Calculated properties

diamond cubic Si, Ta interstitial (Ta_i), charge +2, spin 3/2, about Td symmetry, nucleus: Si with 4 Si at 2.35 to 2.36 Å, 9.73 Å from the atom with the most spin, mean of 12 alike by HSE06 (remark: sensitive to the k-mesh; the isotropic part lacks core polarization) → isotropic hyperfine constant a(²⁹Si) -0.90 MHz, anisotropic HF interaction constant b for ²⁹Si (defined by A∥ = a + 2b) -0.10 MHz